At the r2SCAN level, the PtRh(100) surface [P4/nmm, #129] (10.9 Å thin film) shows a work function Φ of 4.88 eV. According to r2SCAN, the (100) surface of Mg3WRh4 [I4/mmm] (6.5 Å film) has a work function Φ of 4.42 eV. According to TM, the (10-10) surface of Mg3PtPd2Ga3 [P-62m] (12.0 Å film) has a work function Φ of 4.04 eV. At the PBEsol level, a (100) thin film of CoScC2 (thickness of about 12 Å, with substitution of the outermost Co by Ir) shows a work function Φ of 4.43 eV.